NiZn13 in C2/m, (110) surface, 12.0 Å film; PET-OMat-S (machine-learned potential); surface energy per unit area: 0.78 J m-2
rhombohedral aluminum carbide, rhodium substitutional on aluminum (4-fold site), 1 out of 28; r2SCAN; unit-cell edge length a: 3.325 Å; c-axis length: 25.30 Å; volumetric strain based on volume per atom: 0.655 %
AgCoCl3 in Cmc21, sheet, 2 layers; PET-OMat-S+D3(BJ) (machine-learned potential) (remark: not the ground state); cleavage energy E<sub>cl</sub>: 0.24 J m-2
calcite-type iron borate, tin substitutional on iron, 1 out of 8; PBEsol; ΔE<sub>sub</sub>: -1.20 eV
Ti4MoIr3 in I4/mmm, (100) surface, 6.6 Å film; r²SCAN+SOC; D(E) averaged from about 0.2 eV below to about 0.2 eV above E<sub>F</sub>: 0.766 states/eV per atom
HfTaSi (hafnium tantalum silicide) in I4/mmm, (001) slab, 14.5-Å-thick slab; r²SCAN+rVV10; D(E) averaged from about 0.2 eV below to about 0.2 eV above E<sub>F</sub>: 0.493 states/eV per atom
Sc<sub>2</sub>BiSbO<sub>8</sub> in Cmmm; r²SCAN+D3(BJ)-ATM; mean atomic volume: 12.3 A^3/atom
ordered Cd<sub>0.4</sub>Zn<sub>0.6</sub>S<sub>0.6</sub>Se<sub>0.4</sub> in Cm, neutral sulfur vacancy (next to 1 Cd and 3 Zn), 30-atom supercell, elemental reference states; r²SCAN+rVV10 (remark: doubtful: it includes the strain energy of another functional's geometry); E<sub>f</sub>: 3.68 eV
CaTeO<sub>4</sub> (calcium tellurate) in Pbcn, nitrogen substitutional on oxygen (next to 2 Te), 1 out of 32; PBEsol; total spin moment per cell: 1 μ_B; maximum local spin moment: 0.649 μ_B
intermetallic Ni<sub>3</sub>Ag<sub>3</sub>Au<sub>2</sub>In<sub>16</sub> in I222; r2SCAN; D(E) averaged from about 0.4 eV below to about 0.4 eV above E<sub>F</sub>: 0.402 states/eV per atom; ΔE<sub>mix</sub> vs. Ibam Ag<sub>3</sub>AuIn<sub>8</sub> and Ibam Ni<sub>3</sub>AuIn<sub>8</sub>: 23.85 meV per atom
In2GaP2Sb in Imm2, (010) surface, 12.5 Å film; HSE06; conduction band minimum below the vacuum level: 3.59 eV
Na<sub>4</sub>NiTeO<sub>6</sub> in P-1, neutral sodium vacancy (site 1 of 5), 48-site supercell; HSE06; computed largest E<sub>g</sub> near the Fermi energy: 2.744 eV; computed energy of the lowest unoccupied state relative to the highest occupied state: 0.457 eV; total spin moment per cell: 7 μ_B; maximum local spin moment: 1.731 μ_B
cubic aluminum arsenide(110) surface, 8.0-Å-thick slab; r2SCAN; conduction band minimum below the vacuum level: 4.14 eV [measured: AlAs (F-43m): electron affinity 3.5 eV (300 K)]
Ag8In in I4/mmm, (100) surface, 4.3 Å film; HSE06 (remark: doubtful); D(E) averaged from about 0.2 eV below to about 0.2 eV above E<sub>F</sub>: 0.196 states/eV per atom
SnB4O7 in Pmn21, Al substituting for B (site 1 of 2), 1 in 16; SevenNet-0 (machine-learned potential); ΔE<sub>sub</sub>: -0.83 eV
intermetallic Pt<sub>13</sub>Ni<sub>3</sub> in Amm2; r2SCAN; D(E) averaged from about 0.4 eV below to about 0.4 eV above E<sub>F</sub>: 1.151 states/eV per atom; spin polarization near E<sub>F</sub>: -30.55 %; maximum local spin moment: 1.078 μ_B
K<sub>2</sub>CdGeSe<sub>4</sub>(001) surface in I-42m, 13.6-Å-thick slab; HSE06; surface energy per unit area: 0.67 J m-2
InGaAlN<sub>3</sub> (indium gallium aluminum nitride) in Cc, silicon substitutional on nitrogen (next to 1 Al, 2 Ga and 1 In), with 4.17% silicon; r2SCAN; computed largest E<sub>g</sub> near the Fermi energy: 0.463 eV; computed energy of the lowest unoccupied state relative to the highest occupied state: 0.463 eV
SrB2C2 in I4/mcm, (101) surface, 8.9 Å film; r2SCAN; computed energy gap: 0.60 eV
intermetallic Mg<sub>13</sub>Mn(010) surface in C2/m, 8.7-Å-thick slab; PBEsol+DMFT (remark: not the ground state); highest long-lived on-site d-electron moment in the paramagnetic (PM) phase: 3.357 μ_B; largest instantaneous d-shell moment m<sub>inst</sub>: 3.470 μ_B
CsLaSTe in R3m; HSE06; unit-cell edge length a: 4.519 Å; c-axis length: 25.58 Å; crystallographic density D<sub>x</sub>: 4.751 g/cm3; average nearest-neighbour interatomic distance: 3.195 Å; minimum nearest-neighbour distance: 2.946 Å
Hf<sub>3</sub>Te (hafnium telluride) in P1, sulfur substitutional on tellurium, 1 out of 8; HSE06; ΔE<sub>sub</sub>: -0.96 eV
Ge3Si3N8 in Cc, neutral Si vacancy (site 1 of 3), 28-atom cell, from the pure elements; PBEsol; E<sub>f</sub>: 11.81 eV
Li<sub>3</sub>MoO<sub>3</sub>F<sub>3</sub> in R3, neutral molybdenum vacancy, 40-site supercell; HISS; computed largest E<sub>g</sub> near the Fermi energy: 6.292 eV; computed energy of the lowest unoccupied state relative to the highest occupied state: 6.292 eV